Computed values

BaAl4 (space group I4/mmm), (100) surface by r2SCAN meta-GGA → electron work function 3.4 eV
LaPd5 (space group P6/mmm), (11-20) surface by r2SCAN meta-GGA → electron work function 4.2 eV
IrPd6Au2Zn9 (space group Cmmm), (100) surface by r2SCAN meta-GGA → electron work function 4.6 eV
NbSi (space group Cmcm), (111) surface by r2SCAN meta-GGA → electron work function 4.5 eV
Fe2Co (space group P-3m1), (10-13) surface by r2SCAN meta-GGA → electron work function 4.5 eV
Ca2Pt (space group Pnma), (001) surface by r2SCAN meta-GGA → electron work function 2.8 eV
ScFe3Si2 (space group P6/mmm), (21-31) surface by r2SCAN meta-GGA → electron work function 4.1 eV
Sc2Zr3CoNi4Sn5 (space group C2), (10-2) surface by r2SCAN meta-GGA → electron work function 4.0 eV
KRh3O6 (space group Cmcm), (001) surface by r2SCAN meta-GGA → electron work function 2.9 eV
ZrSn2 (space group Fddd), (101) surface by r2SCAN meta-GGA → electron work function 4.1 eV
KCu5Si3 (space group Cmcm), (010) surface by GGA-PBEsol → electron work function 3.4 eV
Rh3Sn (space group Pm-3m), (221) surface by r2SCAN meta-GGA → electron work function 4.6 eV
Ta3S2 (space group I4/mmm), (001) surface by r²SCAN+rVV10 → electron work function 3.9 eV
Co2NiGe3 (space group Cmmm), (001) surface by r2SCAN meta-GGA → electron work function 4.9 eV
AcCuSb2 (space group I4/mmm), (101) surface by r²SCAN+rVV10 → electron work function 4.2 eV
HfTi2SbN2 (space group P6_3/mmc), (0001) surface by GGA-PBEsol → electron work function 5.1 eV
Sc2B3C (space group Cmcm), (131) surface by r2SCAN meta-GGA → electron work function 3.8 eV
LaNi3Ge3 (space group C2/m), (20-3) surface, no spin by r2SCAN meta-GGA → electron work function 4.0 eV
Rh2WO6 (space group P-31m), (10-11) surface by GGA-PBEsol → electron work function 6.6 eV
Sc3Ni (space group Pnma), (021) surface, treated as non-magnetic by r2SCAN meta-GGA → electron work function 3.5 eV
Ni6Si2B (space group P-62m), (10-10) surface, no spin by r2SCAN meta-GGA → electron work function 5.0 eV
CoSi4 (space group I4/mmm), (100) surface, treated as non-magnetic by r2SCAN meta-GGA → electron work function 4.7 eV
TiIrPt2 (space group P4/mmm), (001) surface by r2SCAN meta-GGA → electron work function 4.7 eV
SmCoGe2 (space group Cmcm), (150) surface by r2SCAN meta-GGA → electron work function 4.1 eV
Sc2SiAs (space group Cmcm), (111) surface by r2SCAN meta-GGA → electron work function 4.0 eV
TlCoRhO4 (space group Pnma), (001) surface by r2SCAN meta-GGA → electron work function 4.8 eV
ScFeCo (space group Imma), (031) surface by r2SCAN meta-GGA → electron work function 3.5 eV
CaB2C2 (space group P4/mbm), (101) surface by r2SCAN meta-GGA → electron work function 3.3 eV
ordered Ta0.5Nb0.5C (space group P6_3/mmc), (10-10) surface by r2SCAN meta-GGA → electron work function 3.5 eV
Ni5ZnGe3 (space group P6_3/mcm), (11-22) surface, treated as non-magnetic by r2SCAN meta-GGA → electron work function 4.7 eV
Y5Rh4 (space group Pnma), (001) surface by r2SCAN meta-GGA → electron work function 2.8 eV
CsCl-type TiRu, (100) surface by r2SCAN meta-GGA → electron work function 3.2 eV